SnxBa1−xTe (x = 0.257) in Fm-3m, #225, random solid solution by r2SCAN+rVV10 -> mixing energy 45.3 meV/atom, interaction parameter 0.474 eV per shared site, density 5.31 g/cm³, volume above Vegard's law 1.8 %
Hg0.943Sr0.057Se in F-43m, random alloy by r2SCAN+rVV10 (remark: The cell didn't keep the structure that is given, since its atoms moved up to 1.9 Å from their sites, so its values are those of a distorted form) -> mixing energy 2.6 meV/atom, interaction parameter 0.098 eV per shared site, density 7.91 g/cm³, volume above Vegard's law -3.2 %
Si1−xGex (x = 0.373) in Fd-3m, #227, random solid solution by r²SCAN -> mixing energy 8.5 meV/atom, interaction parameter 0.036 eV per shared site, density 3.53 g/cm³, volume above Vegard's law -0.5 %
MgxZn1−xSe (x = 0.896) in P63mc, #186, random solid solution by r2SCAN+rVV10 -> mixing energy 5.0 meV/atom, interaction parameter 0.108 eV per shared site, density 3.48 g/cm³, volume above Vegard's law 0.0 %
ZrxHf1−xGe2 (x = 0.75) in Cmcm, #63, random solid solution by r²SCAN -> mixing energy -0.2 meV/atom, interaction parameter -0.003 eV per shared site, density 7.88 g/cm³, volume above Vegard's law 0.0 %
SrAg0.233Cu0.767SF in P4/nmm, random alloy by r²SCAN -> mixing energy 11.1 meV/atom, interaction parameter 0.248 eV per shared site, density 5.06 g/cm³, volume above Vegard's law 1.1 %
Y1.792Sc0.208O3 in Ia-3, random alloy by r²SCAN -> mixing energy 11.8 meV/atom, interaction parameter 0.315 eV per shared site, density 4.93 g/cm³, volume above Vegard's law 0.0 %
Al4C2.25Si0.75 in R-3m, #166, random solid solution by r²SCAN (remark: The cell didn't keep the structure that is given, since its atoms moved up to 1.3 Å from their sites, so its values are those of a distorted form) -> mixing energy 146.8 meV/atom, interaction parameter 1.827 eV per shared site, density 2.75 g/cm³, volume above Vegard's law -0.2 %
Cu0.746Au0.254 in Fm-3m, random alloy by r²SCAN -> mixing energy -2.5 meV/atom, interaction parameter -0.013 eV per shared site, density 12.32 g/cm³, volume above Vegard's law 2.4 %
MgSi(P1−xAsx)2 (x = 0.8835) in I-42d, #122, random solid solution by r²SCAN -> mixing energy 1.8 meV/atom, interaction parameter 0.035 eV per shared site, density 3.45 g/cm³, volume above Vegard's law 0.0 %
Y6W0.5Te0.5O12 in R-3, #148, random solid solution by r²SCAN -> mixing energy 0.0 meV/atom, interaction parameter 0.003 eV per shared site, density 5.69 g/cm³, volume above Vegard's law 0.0 %
GaxIn1−xTaO4 (x = 0.75) in P2/c, #13, random solid solution by r²SCAN -> mixing energy 10.9 meV/atom, interaction parameter 0.349 eV per shared site, density 8.22 g/cm³, volume above Vegard's law 0.1 %
ZrxHf1−xO2 (x = 0.9) in P21/c, #14, random solid solution by r²SCAN -> mixing energy 0.2 meV/atom, interaction parameter 0.006 eV per shared site, density 6.20 g/cm³, volume above Vegard's law 0.0 %
WxMo1−xS2 (x = 0.119) in P63/mmc, #194, random solid solution by r2SCAN+rVV10 -> mixing energy -0.7 meV/atom, interaction parameter -0.019 eV per shared site, density 5.22 g/cm³, volume above Vegard's law 0.0 %
Mo(Se1−xTex)2 (x = 0.75) in P63/mmc, #194, random solid solution by r2SCAN+rVV10 -> mixing energy 11.2 meV/atom, interaction parameter 0.090 eV per shared site, density 7.36 g/cm³, volume above Vegard's law 1.0 %
CaVxSn1−xO3 (x = 0.875) in Pnma, #62, random solid solution by r2SCAN+U -> mixing energy 9.7 meV/atom, interaction parameter 0.443 eV per shared site, density 4.46 g/cm³, volume above Vegard's law 0.2 %
TaFexRu1−xP (x = 0.75) in Pnma, #62, random solid solution by r²SCAN -> mixing energy 14.7 meV/atom, interaction parameter 0.235 eV per shared site, density 12.03 g/cm³, volume above Vegard's law 0.3 %
Al2.5Bi1.5C3 in R-3m, #166, random solid solution by r²SCAN (remark: The cell didn't keep the structure that is given, since its atoms moved up to 2.0 Å from their sites and it was strained by 6%, so its values are those of a distorted form) -> mixing energy 61.5 meV/atom, interaction parameter 0.459 eV per shared site, density 6.24 g/cm³, volume above Vegard's law 6.8 %
LaxSc1−xVO4 (x = 0.125) in I41/amd, #141, random solid solution by r²SCAN -> mixing energy 15.7 meV/atom, interaction parameter 0.861 eV per shared site, density 3.91 g/cm³, volume above Vegard's law 0.2 %
Zr0.75Ti0.25O2 in P21/c, random alloy by r²SCAN -> mixing energy 22.3 meV/atom, interaction parameter 0.357 eV per shared site, density 5.48 g/cm³, volume above Vegard's law 1.0 %
Co0.5Rh1.5Si in Pnma, random alloy by r²SCAN -> mixing energy 11.7 meV/atom, interaction parameter 0.094 eV per shared site, net spin moment 0.26 μB/atom, density 9.24 g/cm³, volume above Vegard's law 2.2 %
SrMg2SbAs in P-3m1, random alloy by r2SCAN+rVV10 -> mixing energy 18.6 meV/atom, interaction parameter 0.186 eV per shared site, density 4.04 g/cm³, volume above Vegard's law 0.2 %
Cu2HgGe0.267Sn0.733S4 in I-42m, #121, random solid solution by r²SCAN -> mixing energy 2.1 meV/atom, interaction parameter 0.085 eV per shared site, density 5.58 g/cm³, volume above Vegard's law 0.0 %
CdxSr1−xS (x = 0.979) in P63mc, #186, random solid solution by r2SCAN+rVV10 -> mixing energy 6.4 meV/atom, interaction parameter 0.626 eV per shared site, density 4.74 g/cm³, volume above Vegard's law 0.0 %
BaxPb1−xTiO3 (x = 0.095) in P4mm, #99, random solid solution by r²SCAN -> mixing energy 1.3 meV/atom, interaction parameter 0.073 eV per shared site, density 7.45 g/cm³, volume above Vegard's law -0.1 %
FeSn0.5Zr1.5 in I4/mcm, random alloy by r²SCAN (remark: The cell didn't keep the structure that is given, since it was strained by 8%, so its values are those of a distorted form) -> mixing energy -133.9 meV/atom, interaction parameter -1.071 eV per shared site, density 7.36 g/cm³, volume above Vegard's law 0.5 %
Y0.5Pr0.5VO3 in Pnma, random alloy by r2SCAN+U -> mixing energy 11.5 meV/atom, interaction parameter 0.229 eV per shared site, net spin moment without 4f moments 0.40 μB/atom, density 6.07 g/cm³, volume above Vegard's law 0.1 %
MgxTb1−xS (x = 0.5) in Fm-3m, #225, random solid solution by r²SCAN -> mixing energy 83.8 meV/atom, interaction parameter 0.671 eV per shared site, density 5.21 g/cm³, volume above Vegard's law 1.8 %
Co1.5Ir0.5Al9 in P21/c, random alloy by r²SCAN -> mixing energy 3.7 meV/atom, interaction parameter 0.108 eV per shared site, density 4.28 g/cm³, volume above Vegard's law 0.1 %
Zn(AlxGa1−x)2O4 (x = 0.75) in Fd-3m, #227, random solid solution by r²SCAN -> mixing energy 4.5 meV/atom, interaction parameter 0.084 eV per shared site, density 5.04 g/cm³, volume above Vegard's law 0.0 %
ScSe1−xAsx (x = 0.767) in Fm-3m, #225, random solid solution by r²SCAN -> mixing energy -49.9 meV/atom, interaction parameter -0.558 eV per shared site, density 4.90 g/cm³, volume above Vegard's law 0.0 %
Cu2Zn0.25Fe0.75SiS4 in Pmn21, random alloy by r²SCAN -> mixing energy -0.1 meV/atom, interaction parameter -0.004 eV per shared site, density 3.97 g/cm³, volume above Vegard's law 0.0 %